DFT results

clean (100) surface of TiN, reaction MoF6 → MoF5* + F* at a full inhibitor layer of acetylacetone (enol) (bound by Hacac → C5H7O2* + ½ H2; 3.4 per nm²), less one molecule per cell,, simulation cell cross-section 1.78 nm² | r2SCAN+rVV10 (remark: not checked against measurements; its electronic state is in doubt; other bonds change too) | transition-state energy (relative to the separated reactants): -4.20 eV | activation barrier (from the adsorbed state): 0.38 eV | shift of the transition-state energy by the inhibitor (inhibited less uninhibited surface, each at its best site): 0.37 eV